{"compound": "InGa5AsSb5", "space_group": "P3m1, trigonal", "method": "r2SCAN+D3(BJ)", "calculated band gap [eV]": 0.25}
{"compound": "Sr2HfMoO6", "space_group": "Fm-3m, cubic", "method": "PBEsol", "calculated band gap [eV]": 0.00}